Q: What does r2SCAN+U give for RuKO3 [Pm-3m, cubic]?
A: The largest atomic moment is 1.36 μB, the magnetisation is 0.00 T and the lead of parallel spins over the best other order is -202 meV per magnetic atom.

Task: estimate the DFT-HSE06 result for Cs2Hf3O6(O2) [C2/m] (remark: without LO-TO splitting).
Answer: top optical phonon 953 cm⁻¹

Task: estimate the DFT-r2SCAN result for Ta4Ge4As3Se [P4mm, tetragonal].
Answer: density 10.68 g/cm³, cohesive energy 5.26 eV/atom and states at Fermi level 0.234 per eV per atom

Task: estimate the DFT-r2SCAN result for MgSc3Ti9N14 [R3].
Answer: net moment 0.0 μB per atom

Task: estimate the linear response in r2SCAN result for BaSi2 [I41/amd] (spin-orbit: if heavy).
Answer: electron-phonon coupling λ 0.48

Task: estimate the r2SCAN+rVV10 result for Al2CuCsTe4 [Ama2, orthorhombic].
Answer: shear modulus 7.8 GPa and Young's modulus 20.7 GPa

Task: estimate the DFT-r2SCAN result for IrSbTe [P2_13, cubic].
Answer: energy of formation -0.5 eV per atom

Task: estimate the r2SCAN+rVV10 result for the (10-2) facet of TlI2 [P2_1/c, monoclinic].
Answer: ionization potential 5.3 eV

Task: estimate the DFT-r2SCAN result for Ti8Al3O16 [P-4m2, tetragonal].
Answer: volume 11 Å³ per atom

Task: estimate the DFT-r2SCAN result for AlZn2Rh3 [Cmmm, orthorhombic].
Answer: density 9.76 g/cm³, energy above competing phases -1 meV/atom, cohesive energy 4.54 eV/atom and states at Fermi level 0.33 per eV per atom

Q: What does r2SCAN+U give for FeO [Ama2, orthorhombic]?
A: The shear modulus is 58 GPa and the Young's modulus is 155 GPa.
Experimentally, FeO (cubic, Fm-3m) has a shear modulus of 46.8 GPa (single crystal, isotropic average, zero-pressure intercept of linear fit below 4.7 GPa, GHz ultrasonic interferometry).

Q: What does DFT-r2SCAN give for Sc12Ni3N12H2 [P2_1/m, monoclinic]?
A: The density is 4.73 g/cm³, the energy above competing phases is 25 meV/atom, the cohesive energy is 6.07 eV/atom and the states at Fermi level is 0.12 per eV per atom.

Q: What does DFT-HSE06 give for Ga3Hg2Cu3Ge4Te16 [P-4, tetragonal]?
A: The theoretical least direct gap is 1.13 eV, the density is 5.88 g/cm³ and the energy above competing phases is 23 meV/atom.

Task: estimate the DFT-r2SCAN result for Rb2LiFeF6 [Fm-3m].
Answer: density 4.20 g/cm³, energy above competing phases -5 meV/atom and cohesive energy 4.26 eV/atom

Q: What does Boltzmann equation in PET-MAD, on a structure that the potential relaxed and DFT didn't give for SnMgTl2Te4 [I-42m, tetragonal] (temperature: 300)?
A: The mean width of the phonons, as a share of their frequency, at 300 K by the Boltzmann equation in a learned potential is 16.32 %.

Task: estimate the DFT-PBEsol result for the (01-11) surface of ZnTiN2 [P3m1] (remark: may be polar).
Answer: surface energy 1.3 J/m²

Task: estimate the HSE06 with independent particles, at 589 nm result for ZrBa2TeO6 [Fm-3m, cubic] (wavelength: 589).
Answer: refractive index at 589 nm, if that lies below the direct gap, on HSE06's bands 2.30 and birefringence at 589 nm, if that lies below the direct gap, on HSE06's bands 0.000

Task: estimate the rev-vdW-DF2 result for KBiC2O6 [P2_1, monoclinic].
Answer: energy of formation -1.6 eV per atom

Q: What does DFT-r2SCAN give for ZnHgCuAgI6 [C2, monoclinic]?
A: The electronic permittivity by r2SCAN is 5.21.

Q: What does anisotropic Eliashberg theory in r2SCAN give for GaSc3N [Pm-3m, cubic]?
A: The superconducting temperature by anisotropic Eliashberg theory in r2SCAN, with any correction for spin-orbit coupling is 0.0 K.

Task: estimate the DFT-r2SCAN result for SnIrZrLi [F-43m, cubic].
Answer: electronic permittivity by r2SCAN 15.58

Task: estimate the Boltzmann equation in r2SCAN+U result for V2SiO4 [Pmma, orthorhombic].
Answer: share of the lattice thermal conductivity that is tunnelling between modes at 300 K by the Boltzmann equation in r2SCAN+U 1.06 % and mean width of the phonons, as a share of their frequency, at 300 K by the Boltzmann equation in r2SCAN+U 0.71 %

Task: estimate the r2SCANh result for SrGa2Te4 [Fddd].
Answer: energy of formation -0.9 eV per atom

Task: estimate the DFT-r2SCAN result for BiSr2Cs2AsO6 [P2_1, monoclinic].
Answer: volume 23 Å³ per atom